At the ωB97M-V/SMD//B3LYP-D4 with 12 explicit outer waters and a learned potential's vibrations level, the aqueous conversion of [Al(C8H4O4)(H2O)4]⁺ (octahedral, singlet, ligand bound by 2 carboxyl O) to [Al(C8H5O4)(OH)(H2O)4]⁺ (octahedral, singlet, ligand bound by 1 carboxyl O, protonated at carboxyl O) (balanced by liquid water; ligand, in any protonation state: phthalate) (remark: not checked against measurements; unsure by about 10 kJ/mol) shows a standard Gibbs energy change at 25 °C of 32.0 kJ/mol. According to r2SCAN-D4/SMD//B3LYP-D4 with no outer waters, the aqueous conversion of [WO3(C2H3NO2)]²⁻ (distorted trigonal bipyramidal, singlet, ligand bound by 1 O on N and 1 carbonyl O) to [WO3(C2H3NO2)(H2O)]²⁻ (octahedral, singlet, ligand bound by 1 O on N and 1 carbonyl O) (balanced by liquid water; ligand, in any protonation state: acetohydroxamate) (remark: not checked against measurements) has a standard Gibbs energy change at 25 °C of 13.5 kJ/mol. At the PBE0-D3(BJ)/SMD//B3LYP-D4 with no outer waters level, the aqueous conversion of [Ni(C3H4N2)2(OH)(H2O)3]⁺ (octahedral, triplet, ligand bound by 2 ring N, protonated at ring N ×2) to [Ni(C3H4N2)2(OH)(H2O)]⁺ (square planar, singlet, ligand bound by 2 ring N, protonated at ring N ×2) (balanced by liquid water; ligand, in any protonation state: imidazole) (remark: not checked against measurements) shows a standard Gibbs energy change at 25 °C of 44.3 kJ/mol. According to r2SCAN-D4/SMD//B3LYP-D4 with no outer waters, the aqueous conversion of [Hf(C7H4O3)(OH)2(H2O)3] (distorted capped trigonal prismatic, singlet, ligand bound by 1 carboxyl O and 1 phenolic O) to [Hf(C7H5O3)(OH)3(H2O)] (octahedral, singlet, ligand bound by 2 carboxyl O, protonated at phenolic O) (balanced by liquid water; ligand, in any protonation state: salicylate) (remark: not checked against measurements) has a standard Gibbs energy change at 25 °C of -1.3 kJ/mol. According to LC-ωPBE-D3(BJ)/SMD//B3LYP-D4 with no outer waters, the aqueous conversion of [Ce(H3SiO4)2(H2O)6]⁺ (square antiprismatic, doublet, ligand bound by 2 O, protonated at O ×6) to [Ce(H3SiO4)2(H2O)5]⁺ (capped trigonal prismatic, doublet, ligand bound by 2 O, protonated at O ×6) (balanced by liquid water; ligand, in any protonation state: silicate) (remark: not checked against measurements) has a standard Gibbs energy change at 25 °C of -8.1 kJ/mol. According to ωB97M-V/SMD//B3LYP-D4 with 12 explicit outer waters and a learned potential's vibrations, the aqueous conversion of [NiCl(H2O)5]²⁺ (octahedral, doublet) to [NiCl(H2O)5]²⁺ (octahedral, quartet) (remark: not checked against measurements; unsure by about 10 kJ/mol) has a standard Gibbs energy change at 25 °C of 56.0 kJ/mol. At the r2SCAN-D4/SMD//B3LYP-D4 with no outer waters level, the aqueous conversion of [Cu(C4H5NO4)(H2O)2] (square pyramidal, doublet, ligand bound by 1 amine N and 2 carboxyl O) to [Cu(C4H5NO4)(H2O)3] (square pyramidal, doublet, ligand bound by 1 amine N and 1 carboxyl O) (balanced by liquid water; ligand, in any protonation state: L-aspartate) (remark: not checked against measurements) shows a standard Gibbs energy change at 25 °C of -2.0 kJ/mol. At the ωB97M-V/SMD//B3LYP-D4 with no outer waters level, the aqueous conversion of [Co(SO4)(OH)(H2O)4] (octahedral, singlet, ligand bound by 1 sulfuryl O) to [Co(SO4)(OH)(H2O)3] (octahedral, singlet, ligand bound by 2 sulfuryl O) (balanced by liquid water; ligand, in any protonation state: sulfate) (remark: not checked against measurements) shows a standard Gibbs energy change at 25 °C of 5.2 kJ/mol.